Calculated properties

Task: estimate the HISS result for a Si dangling bond (backed by two Si and one Ge, a centre of the Pb family) with P in place of the Si near the interface of SiO2/Si0.75Ge0.25(001) strained to Si (0.9 angstroms inside the Si0.75Ge0.25 from interface 1) (remark: one site in one model; shallow levels aren't counted).
Answer: q (E_VBM ≤ EF ≤ E_CBM, Si0.75Ge0.25) 0.00 e